Within r2SCAN+rVV10, SiMe3Cl adsorbed on bare 4H-SiC(11-20) (undissociated, 0.93 molecules/nm²) (remark: at best metastable, as a reacted form is lower in r2SCAN+rVV10) is found to have a shortest bond from adsorbate Cl to surface Si of 2.36 Å, a largest change in Si-Cl bond length on adsorption of 0.094 Å and a largest change in Si-C bond length on adsorption of -0.013 Å.
Within rev-vdW-DF2, Si-terminated Mo$_{3}$Si(110) with 5.9 Si per nm² preadsorbed plus adsorbed atomic Cl (cell cross-section 1.35 nm^2) is found to have a shortest bond from adsorbate Cl to surface Si of 2.12 Å.